1. wurtzite GaN [P63mc], Be on Ga's site next to a vacancy of Ga, net spin 1 μB at charge +1 and 0 μB at charge 0, in a metastable form at charge 0: HSE06 (remark: the same atoms are lower as another defect; such barriers missed their lab check, and real ones can be far lower) classical capture barrier from the configuration-coordinate curves (electron capture at charge +1) 0.26 eV, Marcus capture barrier (electron capture at charge +1) 0.24 eV, Marcus capture barrier (hole capture at charge 0) 0.38 eV
2. *SiH3N(CH3)2 → *N(CH3)2 + *SiH3 on CoSi(100) (Co/Si-terminated, Si precoverage 13.7 nm⁻²), supercell area of 1.17 nm²: rev-vdW-DF2 (remark: this method missed its lab check on clean surfaces' barriers; it binds differently on the clean surface) energy of the transition state less that on the clean surface, both relative to the gas 0.50 eV
3. added Ni atom in a-La2Hf2O7, net charge 0, mean of per-cell minimum-energy sites: r²SCAN+rVV10 on r²SCAN geometries (remark: not checked against measurements; a learned potential made the glass) solution energy (against bulk Ni) 1.53 eV, solution energy (against a free Ni atom) -3.32 eV
4. one Cl atom replacing one O atom in amorphous In-Ga oxide (In:Ga atomic ratio 1:5), at an O site with original bond lengths of 1.85 and 1.86 Å (Ga–O) and 2.18 Å (In–O): HSE06 (relaxed in HSE06) (remark: a learned potential made the glass; not checked against measurements; one site in one model) Fermi level, counted upwards from the conduction band minimum, at which the ion takes two electrons and parts into a neutral O vacancy and a distant ion (charge +1) 0.21 eV
5. W(110)/Al0.67Sc0.33N(0001)/Pt(111) capacitor, listed top to bottom, with wurtzite Al0.67Sc0.33N, short-circuited, 8 cation planes thick, ordered alloy with zigzag chains of the rarer cation, fcc Pt and bcc W strained to fit the film, abrupt single-domain model, polarized toward the top interface: TASK on r²SCAN+rVV10 geometries (remark: the same calculation in HSE06 missed its lab check; an electrode reconstructed) electron barrier (interface that the polarization points away from) 2.29 eV, electron barrier (interface that the polarization points toward) 1.83 eV, hole barrier (interface that the polarization points away from) 1.58 eV, hole barrier (interface that the polarization points toward) 2.03 eV
6. an O vacancy near the interface of amorphous HfO2 on amorphous Al2O3, 4.1 Å into the amorphous Al2O3 from interface 1, at a site bonded to 3 Al: HSE06 (remark: one site in one model; shallow levels aren't counted; a nearby site is lower; a lower state of another sort isn't counted; a lower structure may be missing) stable charge with the Fermi level at the VBM of amorphous HfO2 2 e, stable charge with the Fermi level at the CBM of amorphous HfO2 0.00 e
7. amorphous In-Ga-O with In:Ga = 2:1, In atom (with a share of the trapped electrons; neighbours O at 2.08, 2.25, 2.28, 2.28 and 2.29 Å; nearest metal In at 3.01 Å; 2.08 Å from the defect) at an O vacancy (charge 0; the missing O was bonded to 3 In and 1 Ga; nearest metals In at 2.0 Å, In at 2.1 Å, In at 2.1 Å, Ga at 2.3 Å and Ga at 4.0 Å): r2SCAN (remark: not checked against measurements; a learned potential made the glass; it may ionize in a larger cell; with the core hole its sign may differ) initial-state In 1s binding-energy shift (relative to its element's mean in the defect-free film) 0.30 eV, initial-state In 1s binding-energy shift (relative to the same atom without the defect) 0.25 eV
8. F-43m phase of GaP with C-for-P substitution at 6.25% of the P positions (doping level 1.5×10²¹ cm⁻³), neutral dopants in a periodic supercell, undoped r2SCAN lattice parameters, without SOC: HSE06 on r²SCAN geometries (remark: this method missed its lab check) computed change in the band gap (undoped host with as many holes in jellium) 0.012 eV, optical effective mass (undoped host with as many holes in jellium) 0.475 m_e, unscreened plasma energy (undoped host with as many holes in jellium) 2.12 eV
9. single Ir impurity in hydrogenated a-SiC with 42% H, total charge +1, E_F halfway between the band edges, sample mean over cells with the metal at each cell's lowest-energy site: r²SCAN+rVV10 on r²SCAN geometries (remark: not checked against measurements; the glass is a bond-switching model) solution energy (against bulk Ir) 1.68 eV, solution energy (against a free Ir atom) -5.89 eV
10. diamond cubic elemental silicon [No. 227], complex of tin on a lattice site and copper in an interstitial position (Sn_Si–Cu_i), total magnetic moment 0 μB for q = +1 and 1 μB for q = 0: DD-r²SCAN (remark: such values missed their lab check) vertical emission energy if radiative (electron capture at charge +1) 0.15 eV, vertical photoionization energy (electron release from charge 0) 0.17 eV, vertical emission energy if radiative (hole capture at charge 0) 0.98 eV, vertical photoionization energy (hole release from charge +1) 1.00 eV
11. antiparallel bilayer of CdI2-type ZnBr2 on HfSe2 sliding from AbC AcB to AbC BaC stacking, stacking listed bottom to top, anions in uppercase, layers strained to a common in-plane lattice constant: LDA (remark: not checked against measurements) lattice constant 3.666 Å, change in the electrostatic potential step (vacuum above minus below) -105.2 mV, switchable 2D polarization (half the magnitude of the change in the vertical dipole per area) 0.466 pC/m, sliding barrier (out of AbC AcB stacking) 19.18 meV per unit cell, sliding barrier per area (out of AbC AcB stacking) 1.648 meV/Å², sliding barrier (out of AbC BaC stacking) 5.95 meV per unit cell
12. AlH3(N(CH3)3) adsorbed on Al-terminated Al3Ta(110) precovered with 8.6 CH3O per nm², supercell area of 1.4 nm²: optB88-vdW//rev-vdW-DF2 (remark: the same calculation in rev-vdW-DF2 missed its lab check on clean surfaces; an adsorbed state may be short-lived; it may split as it lands; the layer has a lower arrangement that the search missed) adsorption energy (negative if bound) -0.48 eV
13. beta-Si3N4 (0001) (clean surface), N atom (bonded to C and W, and to Si of the surface) of intact adsorbed W(NtBu)2(NMe2)2, at a coverage of 0.67/nm²: r²SCAN ΔSCF on r²SCAN+rVV10 geometries (remark: its lab check passed, but had no case like this; the surface is metastable, as it has a lower form; partly dissociated, with a bond stretched by over 18%) initial-state part of the N 1s shift (relative to the substrate's own line) 0.81 eV
14. elementary step Al(C2H5)3* → Al(C2H5)2* + C2H5* on RhAl(110) (Al/Rh termination) precovered with 9.9 F per nm², supercell area of 1.01 nm²: optB88-vdW//rev-vdW-DF2 (remark: the same calculation in rev-vdW-DF2 missed its lab check on clean surfaces' barriers; the layer has a lower arrangement that the search missed; the surface itself rearranges; counts from the reactant's rearranged layer; the top may be too high, as its layer is in a higher form than the reactant's; the search may have missed a lower arrangement of the layer; may include a further rebuilding of the surface; any barrier to entering the layer is left out) energy of the transition state relative to the gas-phase reactant -2.36 eV
15. reaction Mo(CH2CHCH2)(Cp)* → Mo(CH2CHCH2)* + (Cp)* on Mo(111): harmonic transition-state theory on optB88-vdW//rev-vdW-DF2 (remark: the same calculation in rev-vdW-DF2 missed its lab check on barriers; an adsorbate's ring lies on the surface, and has nearly left its metal; DFT didn't follow the whole path) log10 of the forward rate constant in s⁻¹ (200 °C) 2.8, log10 of the forward rate constant in s⁻¹ (300 °C) 4.6, log10 of the forward rate constant in s⁻¹ (400 °C) 5.8
16. the reaction WOF4* → WF4* + O* on Si-terminated tetragonal WSi2(112) precovered with 6.4 Cl per nm², 1.24 nm² cell: optB88-vdW//rev-vdW-DF2 (remark: the same calculation in rev-vdW-DF2 missed its lab check on clean surfaces' barriers; the layer has a lower arrangement that the search missed; the saddle has no imaginary mode on a rigid slab; the surface itself rearranges; may include a further rebuilding of the surface; it binds differently on the clean surface; the clean surface's value is doubtful) energy of the transition state less that on the clean surface, both relative to the gas 0.43 eV